Calculated properties

According to r²SCAN, PtLaSi (I41md) has a total magnetic moment per atom of 0.00 μB/atom.
At the r2SCAN+rVV10 level, LaCCl (C2/m) shows a total magnetic moment per atom of 0.00 μB/atom.
At the r²SCAN level, ZnLi6Cl8 (Fm-3m) shows a total magnetic moment per atom of 0.00 μB/atom.
According to r2SCAN+rVV10, Y2SiS (R-3m) has a total magnetic moment per atom of 0.00 μB/atom.
At the r²SCAN level, τ-Co21Mo2B6 shows a total magnetic moment per atom of 0.86 μB/atom.
At the r²SCAN level, V4KO8 (I4/m) shows a total magnetic moment per atom of 0.38 μB/atom.
At the r²SCAN level, ZnTlF3 (Pm-3m) shows a total magnetic moment per atom of 0.00 μB/atom.
According to r²SCAN, LuMn2Ga2C (P4/mmm) has a total magnetic moment per atom of 0.00 μB/atom.
According to r2SCAN+rVV10, Pb6S5 (C2/m) has a total magnetic moment per atom of 0.00 μB/atom.
According to r²SCAN, IrScO4 (P21/c) has a total magnetic moment per atom of 0.00 μB/atom.
At the r2SCAN+U level, RbNiCoF6 (Imma) shows a total magnetic moment per atom of 0.22 μB/atom.
According to r2SCAN+U, CdCuF4 (P21/c) (remark: the magnetic order is undecided) has a total magnetic moment per atom of 0.17 μB/atom.
At the r²SCAN level, ZnBa3O4 (Pnma) shows a total magnetic moment per atom of 0.00 μB/atom.
At the vdW-DF-cx level, IrSbSe4 (C2/m) shows a total magnetic moment per atom of 0.00 μB/atom.
At the r²SCAN level, AlCrB (Cmcm) shows a total magnetic moment per atom of 0.00 μB/atom.
At the r²SCAN level, Zr2TiC2 (C2/m) shows a total magnetic moment per atom of 0.00 μB/atom.
At the r²SCAN level, SnMg2F6 (P-31m) shows a total magnetic moment per atom of 0.00 μB/atom.
At the HSE level, AlGaAg2S4 (I-4) shows a total magnetic moment per atom of 0.00 μB/atom.
At the r²SCAN level, Cu3Mn (Pm-3m) shows a total magnetic moment per atom of 0.00 μB/atom.
At the r2SCAN+rVV10 level, SnI2Br2 (C2/c) shows a total magnetic moment per atom of 0.00 μB/atom.
At the r²SCAN level, CuPdTi4 (P4/mmm) shows a total magnetic moment per atom of 0.00 μB/atom.
According to r²SCAN, Rh7In (Fm-3m) has a total magnetic moment per atom of 0.00 μB/atom.
According to r²SCAN, LaRu4P12 (Im-3) has a total magnetic moment per atom of 0.00 μB/atom.
At the r2SCAN+rVV10 level, SiPo (R3m) shows a total magnetic moment per atom of 0.00 μB/atom.
According to r²SCAN, SnMg7 (P-6m2) has a total magnetic moment per atom of 0.00 μB/atom.
According to r²SCAN, AlAsO4 (I-4) has a total magnetic moment per atom of 0.00 μB/atom.
At the r²SCAN level, Sn2GaNaN4 (I-42m) shows a total magnetic moment per atom of 0.00 μB/atom.
According to r²SCAN, Cd2CaP2 (P-3m1) has a total magnetic moment per atom of 0.00 μB/atom.
According to HSE, Er2S3 (Pnma) (remark: 4f moments left out) has a total magnetic moment per atom of 0.00 μB/atom.
According to r²SCAN, uranium difluoride dioxide (R-3m) has a total magnetic moment per atom of 0.00 μB/atom.
At the r2SCAN+rVV10 level, Li2CuSb (F-43m) shows a total magnetic moment per atom of 0.00 μB/atom.
According to r²SCAN, Au (Fm-3m) has a total magnetic moment per atom of 0.00 μB/atom.